Calculated properties

HSE06 run on Bi2Al4O9 in Pbam finished: computed band gap = 4.0 eV
r²SCAN run on beta-platinum(IV) oxide in Pnnm, no. 58 finished: formation energy = -0.6 eV/atom [observed: PtO2 (phase not stated): formation enthalpy -133.3 kJ/mol, or -0.4605 eV/atom]
phonons at Γ and the response to a field (r2SCAN) run on Te8S in C2, no. 5, temperature: 600, bands: hse06, carriers: holes, doping: 19 finished: static permittivity, as AMSET was given it = 28.1, polar phonon's effective energy = 9 meV
PBEsol run on Ca2YCu2Si2S in R-3m, no. 166 finished: resistivity at 300 K of a square wire 8 nm wide = 29.0 μΩ cm
G₀W₀@HSE06 with spin-orbit coupling run on BaHfSe3 in P6_3/mmc, no. 194, start: HSE06 finished: margin of the class by G0W0 = 0.62 eV, inversion energy by G0W0 (negative if inverted) = 0.62 eV
r2SCAN+U run on dinickel trioxide (Ni2O3) in R-3, no. 148 finished: density = 6.04 g/cm³ [observed: Ni2O3 (phase not stated): density 4.83 g/cm³]
r2SCAN+rVV10, from the optical spectrum run on K2AgAu2 in Immm, no. 71 finished: plasma energy of the free electrons = 4.57 eV
derived from displacements and Berry phases for the dielectric response (r2SCAN) run on gadolinium tungstate (Gd2W3O12) in Pbcn, no. 60 finished: mean frequency of the polar vibrations = 123 cm⁻¹